Simulation summary

[r2SCAN] NaPdCu2ZnBi (Cm): ΔEf = -0.16 eV/atom
[r2SCAN] Ag2GaInTe4 (I-4): ΔEf = -0.36 eV/atom